Computed values

ScZn₂(101̄0) surface (space group P6₃/mmc) (Sc₂Zn termination above 2 Zn) was studied in r2SCAN meta-GGA, where its tensile surface stress averaged over directions equals 2.0 N/m. Y₅Sn₃(101̄1) surface (space group P6₃/mcm) (Y termination above Sn) was studied in r2SCAN meta-GGA, where its tensile surface stress averaged over directions equals 0.9 N/m. Within r2SCAN+rVV10, Ti₂Te₃(21̄1̄6) surface (space group R3̄) (3 Te termination above Ti) is found to have a tensile surface stress averaged over directions of 0.5 N/m. Within r2SCAN+rVV10, the (110) surface of Sr3Al2Bi4 (space group C2/c) (ending in Bi over Al) is found to have a tensile surface stress averaged over directions of 0.7 N/m. The (130) surface of AgNiF3 (space group Cmcm) (ending in Ag over F) was studied in r2SCAN+U, where its tensile surface stress averaged over directions equals 1.3 N/m. Y₂IrPtIn₄(0 1 0) surface (space group Amm2) (Y₂IrPtIn₄ termination above Y₂IrPtIn₄) was studied in r2SCAN meta-GGA, where its tensile surface stress averaged over directions equals 1.7 N/m. Within r2SCAN+U, the (20-1) surface of Ba2Ti6O13 (space group C2/m) (ending in O over O and Ba) is found to have a tensile surface stress averaged over directions of -0.1 N/m. The (001) surface of Sc4Te5Se (space group C2/m) (ending in half a plane of Te over Te and Sc) was studied in r2SCAN+rVV10, where its tensile surface stress averaged over directions equals -0.1 N/m. AgB₄O₆F(0 0 1) surface (space group C2) (O termination above BO) was studied in r2SCAN meta-GGA, where its tensile surface stress averaged over directions equals 0.2 N/m. Within r2SCAN+rVV10, hafnium tritelluride(1 0 0) surface (space group P2₁/m) (Te termination above Te and Hf) is found to have a tensile surface stress averaged over directions of -0.1 N/m. Within r2SCAN meta-GGA, Sc₃IrZn₂(1 3 0) surface (space group Cmmm) (half a plane of Sc termination above IrZn₂) is found to have a tensile surface stress averaged over directions of 0.9 N/m. CdI2-type palladium ditelluride(101̄0) surface (Te termination above Pd) was studied in r2SCAN+rVV10, where its tensile surface stress averaged over directions equals 1.9 N/m. The (001) surface of Zr2NbPd (space group P4/mmm) (ending in half a plane of Pd over Zr) was studied in r2SCAN meta-GGA, where its tensile surface stress averaged over directions equals 0.9 N/m. Within r2SCAN meta-GGA, the (10-14) surface of CoNi3 (space group R-3m) (ending in CoNi3 over CoNi3) is found to have a tensile surface stress averaged over directions of 2.2 N/m. protactinium diphosphide(1 0 0) surface (space group P4/nmm) (PaP₂ termination above PaP₂) was studied in r2SCAN meta-GGA, where its tensile surface stress averaged over directions equals 0.8 N/m. Within r2SCAN meta-GGA, the (131) surface of YGe3 (space group Cmcm) (ending in 2 Ge over Ge) is found to have a tensile surface stress averaged over directions of 0.4 N/m.